First-principles data

According to PBEsol, In4Al3P4Sb3 [R3m, no. 160] has an elastic constant C44 of 25.23 GPa, a Poisson's ratio (Hill average) of 0.292, a Vickers hardness (empirical estimate) of 4.326 GPa, a longitudinal speed of sound in a polycrystal of 4.630 km/s, a transverse speed of sound in a polycrystal of 2.510 km/s and an elastic Debye temperature of 278.5 K.
At the PBEsol level, Ba2IrPtO6 [Fm-3m] (remark: not the ground state) shows an elastic constant C44 of 61.38 GPa, a largest spin moment on one atom of 0.928 μB, a Poisson's ratio (Hill average) of 0.380, a longitudinal speed of sound in a polycrystal of 4.627 km/s, a transverse speed of sound in a polycrystal of 2.036 km/s and an elastic Debye temperature of 289.0 K.
At the PBEsol level, MgRh2Ga [Fm-3m] shows an elastic constant C44 of 101.5 GPa, a Poisson's ratio (Hill average) of 0.278, a longitudinal speed of sound in a polycrystal of 5.749 km/s, a transverse speed of sound in a polycrystal of 3.188 km/s and an elastic Debye temperature of 441.1 K.
According to MACE-MPA-0 (machine-learned potential), Ag2HgGeTe4 [I-42m, no. 121] has an elastic constant C44 of 15.16 GPa, a highest zone-centre vibration of the computed cell of 178.5 cm⁻¹, a Poisson's ratio (Hill average) of 0.353, a longitudinal speed of sound in a polycrystal of 2.801 km/s, a transverse speed of sound in a polycrystal of 1.336 km/s and an elastic Debye temperature of 138.6 K.
At the PET-OMat-S (machine-learned potential) level, Y3Sb2Te [P-3m1] shows an elastic constant C44 of 47.28 GPa, a Poisson's ratio (Hill average) of 0.275, a longitudinal speed of sound in a polycrystal of 4.158 km/s, a transverse speed of sound in a polycrystal of 2.318 km/s and an elastic Debye temperature of 247.9 K.
According to PET-OMat-S (machine-learned potential), TaPt [P4/nmm, no. 129] has an elastic constant C44 of 113.5 GPa and a Poisson's ratio (Hill average) of 0.339.
According to PET-OMAD-S (machine-learned potential), YPt2Ag [I4/mmm, no. 139] has an elastic constant C44 of 72.90 GPa, a Poisson's ratio (Hill average) of 0.329, a longitudinal speed of sound in a polycrystal of 3.990 km/s, a transverse speed of sound in a polycrystal of 2.016 km/s and an elastic Debye temperature of 258.8 K.
At the SevenNet-l3i5 (machine-learned potential) level, Al6TeO12 [R-3] shows an elastic constant C44 of 133.8 GPa, a Poisson's ratio (Hill average) of 0.279, a longitudinal speed of sound in a polycrystal of 8.636 km/s, a transverse speed of sound in a polycrystal of 4.778 km/s and an elastic Debye temperature of 752.9 K.
At the PET-OMat-S (machine-learned potential) level, Cd6S3Se2Te [P31m] shows an elastic constant C44 of 13.08 GPa, a Poisson's ratio (Hill average) of 0.351, a longitudinal speed of sound in a polycrystal of 3.628 km/s, a transverse speed of sound in a polycrystal of 1.738 km/s and an elastic Debye temperature of 189.5 K.
According to PET-OMat-S (machine-learned potential), Ta4Co3 [P6/mmm, no. 191] has an elastic constant C44 of 57.45 GPa, a Poisson's ratio (Hill average) of 0.304, a longitudinal speed of sound in a polycrystal of 4.731 km/s, a transverse speed of sound in a polycrystal of 2.508 km/s and an elastic Debye temperature of 340.9 K.
According to PET-OMAD-S (machine-learned potential), Ag2CuSbS4 [I-4, no. 82] has an elastic constant C44 of 20.23 GPa, a Poisson's ratio (Hill average) of 0.392, a longitudinal speed of sound in a polycrystal of 4.074 km/s, a transverse speed of sound in a polycrystal of 1.720 km/s and an elastic Debye temperature of 207.7 K.
At the MACE-MPA-0 (machine-learned potential) level, TaFeRh2 [P4/mmm] shows an elastic constant C44 of 132.0 GPa, a Poisson's ratio (Hill average) of 0.297, a longitudinal speed of sound in a polycrystal of 5.525 km/s, a transverse speed of sound in a polycrystal of 2.968 km/s and an elastic Debye temperature of 406.6 K.